| compound | space group | system | method | result |
|---|---|---|---|---|
| Fe5NiAl6 | Cmmm | - | DFT-PBEsol | a-axis lattice constant 4.025 Å; b lattice parameter 12.07 Å; c-axis lattice parameter 5.679 Å; density 6.018 g cm⁻³; average nearest-neighbour interatomic distance 2.454 Å; min. internuclear distance 2.443 Å |
| NiCo₆Ir | P6̄m2, No. 187 | - | DFT-r2SCAN | a-axis lattice constant 5.061 Å; c-axis lattice parameter 4.054 Å |
| Ba3V2O8 | R-3m | Cr substituting for V, 1 in 4 | DFT-r2SCAN | a-axis lattice constant 5.780 Å; c-axis lattice parameter 21.37 Å; average nearest-neighbor distance at the 4-coordinate dopant site 1.712 Å; change in average atomic volume -0.301 % |
| GaCo₃Sc₄ | P4/mmm, No. 123 | - | DFT-PBEsol | a-axis lattice constant 3.110 Å; c-axis lattice parameter 12.80 Å |